amorphous Si0.57Mg0.43O1.57 | r²SCAN with HSE06's shift (remark: a learned potential made the glass) | theoretical Tauc gap 5.90 eV | refractive index at 633 nm 1.569
amorphous Al68Si20Y12 oxynitride with 12% N | r²SCAN with HSE06's shift (remark: a learned potential made the glass) | theoretical Tauc gap 5.33 eV | refractive index at 633 nm 1.727
B10Co72Fe18 glass | DFT-r2SCAN (remark: a learned potential made the glass) | density 8.388 g/cm³ | mean coordination 12.4 | mean bond length 2.471 Å | formation energy 0.0561 eV/atom
amorphous Ge7Te78S15 | r²SCAN with HSE06's shift (remark: a learned potential made the glass) | refractive index at 1550 nm 4.362
amorphous Si0.92Ti0.08OxNy (N/(N+O) = 0.39) | DFT-r2SCAN (remark: a learned potential made the glass) | theoretical gap with tail states 2.12 eV
amorphous As41S59 | DFT-HSE06 (remark: a learned potential made the glass) | theoretical gap without tail states 2.63 eV
amorphous Hf0.36Sc0.36Ta0.28O1.96 | r²SCAN+rVV10 (remark: a learned potential made the glass) | density 7.382 g/cm³ | Young's modulus 129 GPa | mean coordination of the cations 6.16 | mean bond length 2.075 Å | formation energy -3.54 eV/atom
amorphous Ge28Se49Te23 | DFT-r2SCAN (remark: a learned potential made the glass) | static dielectric constant 12.1
amorphous Si–H (57 at.% Si and 43 at.% H, 1.790 g/cc) | r²SCAN+rVV10 (remark: a learned potential made the glass) | Young's modulus 49.0 GPa | mean coordination 3.99 | mean bond length 2.345 Å | formation energy 0.168 eV/atom | pressure 0.77 GPa
amorphous Ta0.72Hf0.14Zr0.14O2.36 | r²SCAN+rVV10 (remark: a learned potential made the glass) | density 7.710 g/cm³ | Young's modulus 117 GPa | mean coordination of the cations 5.99 | mean bond length 2.018 Å | formation energy -3.19 eV/atom
amorphous Hf0.6Sr0.33Ti0.07O1.67 | DFT-r2SCAN (remark: a learned potential made the glass) | static dielectric constant 16.1
amorphous Sn0.39In0.36Ga0.25O1.695 | r²SCAN with HSE06's shift (remark: a learned potential made the glass) | refractive index at 633 nm 2.053
amorphous In17As14Sn9Se60 | r²SCAN with HSE06's shift (remark: a learned potential made the glass; this method failed a lab check: Tauc gap, between like materials) | theoretical Tauc gap 1.44 eV
amorphous As30Sb20S26Se24 | r²SCAN with HSE06's shift (remark: a learned potential made the glass; this method failed a lab check: Tauc gap, between like materials) | theoretical Tauc gap 1.45 eV
amorphous Si0.52Y0.33Al0.09La0.06O1.76 | DFT-r2SCAN (remark: a learned potential made the glass) | static dielectric constant 9.26
amorphous Si0.48Al0.29P0.23O1.97 | r²SCAN with HSE06's shift (remark: a learned potential made the glass) | theoretical Tauc gap 7.24 eV | refractive index at 633 nm 1.484